DFT results

| Crystal | Symmetry | System | Method | Remark | Highest Γ-point phonon frequency [cm-1] |
|---|---|---|---|---|---|
| TiMnRhGe | F-43m | (001) biaxial strain, ε = +1.6% | MACE-MPA-0 (machine-learned potential) | without LO-TO splitting | 247 |